crystal & space group & observed & theory & result \\
\hline
M'-YTaO4 & P2/c & YTaO4 (M' monoclinic, P2/c): density 7.55 g/cm³ (lightly doped phosphor) & r²SCAN & density ρ 7.52 g cm⁻³; energy above the lowest-energy combination of other phases -65 meV/atom; cohesive energy E$_{c}$ 7.44 eV/atom \\
LiSc$_{2}$Os & Fm$\bar{3}$m & - & r²SCAN & density ρ 6.91 g cm⁻³; cohesive energy E$_{c}$ 4.76 eV/atom; density of states at the Fermi level 0.716 per eV per atom \\
Ga$_{27}$GeAs$_{26}$ & F$\bar{4}$3m & - & r²SCAN & density ρ 5.27 g cm⁻³; energy above the lowest-energy combination of other phases 9 meV/atom; cohesive energy E$_{c}$ 3.30 eV/atom; density of states at the Fermi level 0.14 per eV per atom \\
LaSiBr & P$\bar{3}$m1 & - & r2SCAN+rVV10 & density ρ 4.97 g cm⁻³; energy above the lowest-energy combination of other phases -3 meV/atom; cohesive energy E$_{c}$ 5.00 eV/atom; density of states at the Fermi level 0.28 per eV per atom \\
BaGaSiH & P3m1 & - & r2SCAN+rVV10 & density ρ 4.79 g cm⁻³; energy above the lowest-energy combination of other phases -16 meV/atom; cohesive energy E$_{c}$ 3.65 eV/atom \\
Ti3PbB & Pm-3m & - & r2SCAN+rVV10 & density ρ 7.43 g cm⁻³; energy above the lowest-energy combination of other phases 46 meV/atom; cohesive energy E$_{c}$ 5.25 eV/atom; density of states at the Fermi level 0.71 per eV per atom \\
GeSi31 & I-43m & - & r²SCAN & density ρ 2.42 g cm⁻³; energy above the lowest-energy combination of other phases 1 meV/atom; cohesive energy E$_{c}$ 4.64 eV/atom \\
Ga27As26P & F-43m & - & r²SCAN & density ρ 5.24 g cm⁻³; energy above the lowest-energy combination of other phases 1 meV/atom; cohesive energy E$_{c}$ 3.32 eV/atom \\
TiSi$_{31}$ & I$\bar{4}$3m & - & r²SCAN & density ρ 2.33 g cm⁻³; energy above the lowest-energy combination of other phases 117 meV/atom; cohesive energy E$_{c}$ 4.60 eV/atom \\
Ce$_{2}$AsSe & P4/mmm & - & r2SCAN+rVV10 & density ρ 6.54 g cm⁻³; cohesive energy E$_{c}$ 5.58 eV/atom; density of states at the Fermi level 0.521 per eV per atom \\
LiSc$_{2}$Ru & Fm$\bar{3}$m & - & r²SCAN & density ρ 4.74 g cm⁻³; energy above the lowest-energy combination of other phases 35 meV/atom; cohesive energy E$_{c}$ 4.33 eV/atom; density of states at the Fermi level 0.71 per eV per atom \\
PtCu26 & Fm-3m & - & r²SCAN & density ρ 9.78 g cm⁻³; energy above the lowest-energy combination of other phases 2 meV/atom; cohesive energy E$_{c}$ 3.98 eV/atom; density of states at the Fermi level 0.33 per eV per atom \\